orthorhombic VSiGe [F222] by SevenNet-0 (machine-learned potential) → volume 13.9 A^3/atom
orthorhombic Zn₅S₃SeTe [Imm2] by GGA-PBEsol → calculated largest spacing between adjacent energy levels near the Fermi level 1.083 eV, calculated energy gap between occupied and unoccupied states 1.083 eV
WMoS2Te2 [Cm], sheet, 2 layers by r2SCAN+D3(BJ) → calculated direct band gap 1.165 eV
monoclinic ordered Mg₀.₈Zn₀.₂S [C2/m], (100) facet, 10.6-Å-thick slab by r²SCAN → calculated energy band gap 1.63 eV
orthorhombic ordered Zr₀.₅Ti₀.₅N [Cmmm], neutral Zr vacancy (V_Zr) (site 1 of 2), 32-atom simulation cell by SCAN → average DOS within approximately ±0.4 eV of the Fermi level 0.361 states/eV per atom
cubic ZnCa₃O₄ [P4̄3m] by GGA-PBE (remark: doubtful) → m_h* (harmonic average over directions) 8.225 mₑ
monoclinic HfGeSi₄N₈ [Pm] by GFN1-xTB (tight binding) (remark: doubtful) → electron band mass 1.58 mₑ
Hf3Ge2 [P4/mbm], Sn substituting for Ge, 1 in 12 by GGA-PBEsol → average DOS within approximately ±0.4 eV of the Fermi level 0.631 states/eV per atom
orthorhombic NiPtSi₂ [Pmn2₁], (100) facet, 10.6-Å-thick slab by r²SCAN → average DOS within approximately ±0.2 eV of the Fermi level 0.339 states/eV per atom
Cu3Sn [Pmmn], (100) surface, 6.5 Å film by GGA-PBE → average distance from each atom to its closest neighbor 2.634 Å, separation of the film's two opposite outermost atomic planes 4.912 Å, shortest interatomic distance 2.543 Å
In6AsSb5 [P-4m2], Cd substituting for In (site 3 of 3), 1 in 12 by GGA-PBEsol (remark: doubtful: a missing or small moment may come from starting with too little spin, or none) → total spin magnetic moment of the cell 0.000 μB, largest single-site spin moment (m_max) 0.000 μB
rhombohedral BiSbS₃ [R3m], free-standing 2D crystal, 3L by HSE06@PBE (remark: doubtful) → electron affinity 5.02 eV